gas-phase reaction Sb(OtBu)3 + H2O → Sb(OH)(OtBu)2 + tBuOH by ωB97M(2)//PBE0-D3(BJ) (remark: not checked against measurements; the barrier from the reactants' complex may be much higher) -> ΔH^‡ at 298 K for one step, referenced to isolated reactants 47.1 kJ mol⁻¹
one Ag atom adsorbed on 4% biaxially tensile-strained free-standing monolayer h-BN with a single B vacancy by r2SCAN+rVV10 (remark: this method missed its lab check) -> maximum binding energy over all sites, relative to the free atom (positive = bound) 4.01 eV, transition-state energy relative to the isolated atom, for passage through the sheet -2.81 eV, energy relative to bulk Ag at its deepest site -0.84 eV, formation energy of the pass-through transition state, referenced to bulk Ag 0.36 eV, energy of the lowest-energy site referenced to the adatom on the pristine sheet -3.69 eV, ΔETS for passing through the sheet (ref. adatom on pristine sheet) -2.49 eV